Relaxed structures from a DFT study of H2O adsorbed on Rh(211) precovered with 5.6 Cl per nm²

They can include metastable forms and reference structures, such as a clean host or a free molecule. Learned potentials proposed many of the starting structures, and made any amorphous part.

A slab (Cl6H2ORh72), relaxed in rev-vdW-DF2 with the first 36 atoms held:
81
Lattice="10.4379 0 0 -2.0876 10.227 0 0 0 22.5" pbc="T T F"
Rh 9.394 0.852 6
Rh 7.307 2.557 6
Rh 5.219 4.261 6
Rh 3.131 5.966 6
Rh 1.044 7.67 6
Rh -1.044 9.375 6
Rh 3.479 0 6.778
Rh 1.392 1.704 6.778
Rh -0.696 3.409 6.778
Rh 7.654 5.114 6.778
Rh 5.567 6.818 6.778
Rh 3.479 8.523 6.778
Rh 5.915 0.852 7.556
Rh 3.827 2.557 7.556
Rh 1.74 4.261 7.556
Rh -0.348 5.966 7.556
Rh 8.002 7.67 7.556
Rh 5.915 9.375 7.556
Rh 0 0 8.334
Rh 8.35 1.704 8.334
Rh 6.263 3.409 8.334
Rh 4.175 5.114 8.334
Rh 2.088 6.818 8.334
Rh 0 8.523 8.334
Rh 2.436 0.852 9.112
Rh 0.348 2.557 9.112
Rh 8.698 4.261 9.112
Rh 6.611 5.966 9.112
Rh 4.523 7.67 9.112
Rh 2.436 9.375 9.112
Rh 6.959 0 9.89
Rh 4.871 1.704 9.89
Rh 2.783 3.409 9.89
Rh 0.696 5.114 9.89
Rh -1.392 6.818 9.89
Rh 6.959 8.523 9.89
Rh 9.39 0.847 10.642
Rh 7.298 2.541 10.645
Rh 5.211 4.248 10.637
Rh 3.128 5.962 10.643
Rh 1.035 7.659 10.64
Rh -1.055 9.364 10.644
Rh 7.646 5.099 11.396
Rh 5.56 6.794 11.442
Rh 1.381 10.214 11.399
Rh 1.379 1.681 11.45
Rh 9.722 3.391 11.45
Rh 3.462 8.508 11.452
Rh 5.917 0.85 12.217
Rh 3.828 2.565 12.198
Rh 1.745 4.27 12.201
Rh -0.34 5.968 12.196
Rh 8 7.674 12.21
Rh 5.912 9.371 12.194
Rh -0.001 0.001 13.009
Rh 8.351 1.702 13.011
Rh 6.255 3.387 12.988
Rh 4.171 5.098 12.982
Rh 2.074 6.813 12.99
Rh -0.021 8.509 12.988
Rh 2.403 0.812 13.708
Rh 0.342 2.551 13.726
Rh 8.664 4.219 13.706
Rh 6.587 5.96 13.697
Rh 2.437 9.346 13.704
Rh 4.487 7.625 13.754
Rh 6.978 8.543 14.443
Rh 6.974 0.016 14.451
Rh 4.961 1.742 14.492
Rh 2.784 3.455 14.489
Rh 0.735 5.129 14.492
Rh -1.386 6.912 14.488
Cl 7.611 5.144 15.72
Cl 1.437 10.213 15.715
O 4.105 7.038 15.869
Cl 0.78 3.09 16.019
H 4.324 6.088 15.983
Cl 4.498 3.414 16.147
Cl 0.315 6.805 16.117
H 4.74 7.552 16.418
Cl 6.057 9.53 16.395

A slab (Cl6H2ORh72), relaxed in rev-vdW-DF2 with the first 36 atoms held:
81
Lattice="10.4379 0 0 -2.0876 10.227 0 0 0 22.5" pbc="T T F"
Rh 9.394 0.852 6
Rh 7.307 2.557 6
Rh 5.219 4.261 6
Rh 3.131 5.966 6
Rh 1.044 7.67 6
Rh -1.044 9.375 6
Rh 3.479 0 6.778
Rh 1.392 1.704 6.778
Rh -0.696 3.409 6.778
Rh 7.654 5.114 6.778
Rh 5.567 6.818 6.778
Rh 3.479 8.523 6.778
Rh 5.915 0.852 7.556
Rh 3.827 2.557 7.556
Rh 1.74 4.261 7.556
Rh -0.348 5.966 7.556
Rh 8.002 7.67 7.556
Rh 5.915 9.375 7.556
Rh 0 0 8.334
Rh 8.35 1.704 8.334
Rh 6.263 3.409 8.334
Rh 4.175 5.114 8.334
Rh 2.088 6.818 8.334
Rh 0 8.523 8.334
Rh 2.436 0.852 9.112
Rh 0.348 2.557 9.112
Rh 8.698 4.261 9.112
Rh 6.611 5.966 9.112
Rh 4.523 7.67 9.112
Rh 2.436 9.375 9.112
Rh 6.959 0 9.89
Rh 4.871 1.704 9.89
Rh 2.783 3.409 9.89
Rh 0.696 5.114 9.89
Rh -1.392 6.818 9.89
Rh 6.959 8.523 9.89
Rh 9.391 0.842 10.637
Rh 7.296 2.546 10.645
Rh 5.216 4.251 10.639
Rh 3.124 5.96 10.644
Rh 1.037 7.658 10.643
Rh -1.053 9.365 10.645
Rh 9.726 3.391 11.405
Rh 7.651 5.095 11.436
Rh 5.554 6.789 11.445
Rh 3.464 8.511 11.446
Rh 1.381 10.211 11.401
Rh 1.379 1.683 11.459
Rh 5.912 0.853 12.217
Rh 3.833 2.558 12.188
Rh 1.739 4.262 12.206
Rh -0.35 5.975 12.196
Rh 7.999 7.676 12.212
Rh 5.91 9.37 12.191
Rh 8.345 1.692 12.983
Rh 6.26 3.396 13.012
Rh 4.176 5.108 12.983
Rh 2.073 6.804 13
Rh -0.019 8.506 12.986
Rh -2.087 10.225 13.005
Rh 2.395 0.828 13.726
Rh 0.369 2.528 13.715
Rh 8.672 4.212 13.7
Rh 6.607 5.955 13.721
Rh 2.429 9.345 13.702
Rh 4.476 7.634 13.753
Rh 6.963 0.024 14.444
Rh 6.974 8.565 14.442
Rh 4.948 1.762 14.491
Rh 2.798 3.468 14.46
Rh 0.783 5.137 14.491
Rh 9.015 6.883 14.511
Cl -0.646 3.312 15.718
Cl 1.406 10.183 15.708
O 4.071 7.102 15.872
Cl 7.233 5.909 16.006
H 4.254 6.145 15.987
Cl 0.33 6.791 16.105
Cl 4.344 3.348 16.211
H 4.74 7.58 16.411
Cl 6.068 9.626 16.381

A slab (Cl6H2ORh72), relaxed in rev-vdW-DF2 with the first 36 atoms held:
81
Lattice="10.4379 0 0 -2.0876 10.227 0 0 0 22.5" pbc="T T F"
Rh 9.394 0.852 6
Rh 7.307 2.557 6
Rh 5.219 4.261 6
Rh 3.131 5.966 6
Rh 1.044 7.67 6
Rh -1.044 9.375 6
Rh 3.479 0 6.778
Rh 1.392 1.704 6.778
Rh -0.696 3.409 6.778
Rh 7.654 5.114 6.778
Rh 5.567 6.818 6.778
Rh 3.479 8.523 6.778
Rh 5.915 0.852 7.556
Rh 3.827 2.557 7.556
Rh 1.74 4.261 7.556
Rh -0.348 5.966 7.556
Rh 8.002 7.67 7.556
Rh 5.915 9.375 7.556
Rh 0 0 8.334
Rh 8.35 1.704 8.334
Rh 6.263 3.409 8.334
Rh 4.175 5.114 8.334
Rh 2.088 6.818 8.334
Rh 0 8.523 8.334
Rh 2.436 0.852 9.112
Rh 0.348 2.557 9.112
Rh 8.698 4.261 9.112
Rh 6.611 5.966 9.112
Rh 4.523 7.67 9.112
Rh 2.436 9.375 9.112
Rh 6.959 0 9.89
Rh 4.871 1.704 9.89
Rh 2.783 3.409 9.89
Rh 0.696 5.114 9.89
Rh -1.392 6.818 9.89
Rh 6.959 8.523 9.89
Rh 9.387 0.846 10.644
Rh 7.299 2.544 10.641
Rh 5.21 4.252 10.644
Rh 3.128 5.955 10.637
Rh 1.033 7.66 10.644
Rh -1.046 9.365 10.64
Rh 1.378 1.676 11.444
Rh 9.725 3.4 11.443
Rh 7.641 5.095 11.403
Rh 3.464 8.504 11.406
Rh 1.388 10.208 11.437
Rh 5.554 6.797 11.46
Rh 5.913 0.861 12.197
Rh 3.825 2.562 12.211
Rh 1.734 4.255 12.192
Rh -0.351 5.967 12.213
Rh 8.007 7.672 12.189
Rh 5.914 9.376 12.209
Rh 8.337 1.691 12.997
Rh 6.245 3.392 12.986
Rh 4.175 5.111 13.003
Rh 2.081 6.806 12.981
Rh -0.004 8.508 13.013
Rh -2.086 10.222 12.983
Rh 2.434 0.844 13.719
Rh 8.697 4.232 13.702
Rh 6.57 5.939 13.727
Rh 4.544 7.642 13.716
Rh 2.407 9.328 13.702
Rh 0.307 2.522 13.753
Rh 0.703 5.145 14.45
Rh 7.05 0.03 14.496
Rh 4.839 1.772 14.511
Rh 2.809 3.456 14.451
Rh -1.316 6.867 14.489
Rh 6.977 8.584 14.464
Cl 7.661 5.051 15.704
Cl 3.513 8.437 15.712
H 9.652 1.249 15.813
O -0.115 1.965 15.856
Cl 2.958 0.834 16.034
Cl 6.57 1.659 16.135
H 0.708 1.543 16.198
Cl 8.511 8.417 16.216
Cl 2.014 4.661 16.321
